First-principles data

| Crystal | Method | Remark | Computed Tauc gap [eV] | Refractive index at 633 nm |
|---|---|---|---|---|
| amorphous hafnium lutetium tantalum oxide (Lu/(Hf+Lu+Ta) = 0.3, Ta/(Hf+Lu+Ta) = 0.14) | r²SCAN with HSE06's shift | a learned potential made the glass | 5.17 | 2.046 |
| amorphous hafnium yttrium zirconium oxide (Y/(Hf+Y+Zr) = 0.18, Zr/(Hf+Y+Zr) = 0.11) | r²SCAN with HSE06's shift | a learned potential made the glass | 5.37 | 2.107 |
| amorphous Si58Ge30Zr12 oxide | r²SCAN with HSE06's shift | a learned potential made the glass | 6.06 | 1.575 |
| amorphous silicon boron oxide (B/(Si+B) = 0.42) | r²SCAN with HSE06's shift | a learned potential made the glass | 8.33 | 1.475 |
| amorphous titanium lanthanum hafnium oxide (La/(Ti+La+Hf) = 0.44, Hf/(Ti+La+Hf) = 0.06) | r²SCAN with HSE06's shift | a learned potential made the glass | 4.57 | 2.149 |
| amorphous tantalum lanthanum niobium zirconium oxide (La/(Ta+La+Nb+Zr) = 0.3, Nb/(Ta+La+Nb+Zr) = 0.16, Zr/(Ta+La+Nb+Zr) = 0.15) | r²SCAN with HSE06's shift | a learned potential made the glass | 4.65 | 2.120 |
| amorphous SiYAlON (28.2 at.% Si, 8.3 at.% Y, 5 at.% Al, 23.4 at.% O and 35.2 at.% N) | r²SCAN with HSE06's shift | a learned potential made the glass | 4.55 | 1.944 |
| amorphous silicon calcium zinc oxide (Ca/(Si+Ca+Zn) = 0.31, Zn/(Si+Ca+Zn) = 0.09) | r²SCAN with HSE06's shift | a learned potential made the glass | 5.65 | 1.605 |